| formula | space group | expt. | method | remark | formation enthalpy [eV per atom] |
|---|---|---|---|---|---|
| scandium zirconium germanide (ScZrGe) | #129 | - | GAM | - | -0.4 |
| Hf3VN4 | Pm-3m | - | r2SCAN+D3(BJ) | not the ground state | -1.8 |
| cesium lead indium chloride (CsPbInCl6) | #149 | - | r²SCAN | - | -1.6 |
| lanthanum aluminum silicide (LaAlSi2) | #164 | - | GGA-PBEsol | - | -0.5 |
| Hf3Zr5C4S2O2 | Pm | - | r²SCAN | - | -1.7 |
| ordered Hf0.6Zr0.4SSe | #8 | - | r2SCAN+D3(BJ) | - | -1.7 |
| intermetallic V5Cr4Zn | #123 | - | MACE-MPA-0 (machine-learned potential) | - | 0.0 |
| Pd2AuCu2 | C2/m | - | r2SCAN+SOC | doubtful: it includes the strain energy of another functional's geometry | -0.1 |
| Si4AsN3O2 | P1 | - | HSE | - | -1.3 |
| Ti2CrCo | Fm-3m | - | r²SCAN | doubtful | -0.1 |
| niobium chromium nitride (NbCrN) | #129 | - | MS1 | doubtful: it includes the strain energy of another functional's geometry | -0.7 |
| ordered BeGe0.5Si0.5P2 | #82 | - | OFR2 | - | -0.4 |
| niobium tungsten selenide (NbW2Se6) | #8 | - | HSE06+D3(BJ) | doubtful: it includes the strain energy of another functional's geometry | -0.7 |
| Y2RuNi | Fm-3m | - | optB86b-vdW | doubtful: it includes the strain energy of another functional's geometry | -0.4 |
| ordered YSc1.5Ga0.5N3 | #12 | - | WC | doubtful: it includes the strain energy of another functional's geometry | -1.9 |
| yttrium aluminum sulfide (Y3Al2S6) | #12 | - | LAK | doubtful: it includes the strain energy of another functional's geometry | -1.6 |
| intermetallic Hf6GaBi2 | #189 | - | MS1 | - | -0.3 |
| ordered AlP0.2Sb0.4As0.4 | #8 | - | SCAN | doubtful: it includes the strain energy of another functional's geometry | -0.4 |
| ZnMgHgBe3Te6 | #8 | - | r²SCAN | - | -0.5 |
| double perovskite CuIrSr2O6 | - | - | r²SCAN | not the ground state | -1.8 |
| Hf4Se7Te | P3m1 | - | r2SCAN+D3(BJ) | - | -1.5 |
| ordered W0.5Mo0.5Te2 | #35 | - | rVV10 | - | -0.1 |
| barium silver telluride (BaAg2Te2) | #62 | - | r²SCAN | doubtful: it includes the strain energy of another functional's geometry | -0.9 |
| ZrTiVN3 | P3m1 | - | r²SCAN | - | -1.7 |
| intermetallic MnSn2 | #140 | formation enthalpy = -27.4 kJ/mol (tetragonal, 298 K) | GGA-PBEsol | - | -0.1 |
| yttrium silicide (YSi) | #63 | - | r2SCAN+D3(BJ) | - | -0.9 |
| Fe2Ca2Ge2N | #12 | - | BEEF-vdW | doubtful: it includes the strain energy of another functional's geometry | -0.5 |
| Ni2PtIrZr4Ge8 | #8 | - | GGA-PBEsol | - | -0.5 |
| intermetallic Au5CuBi4 | #79 | - | GGA-PBEsol | - | 0.0 |
| LaPdGa2Si | Imm2 | - | WC | doubtful: it includes the strain energy of another functional's geometry | -0.8 |
| La2Mg2Sb2N | #139 | - | GGA-PBEsol | - | -1.0 |
| ordered Y2Te0.5S0.5Se2 | #8 | - | DFT-LDA | - | -2.0 |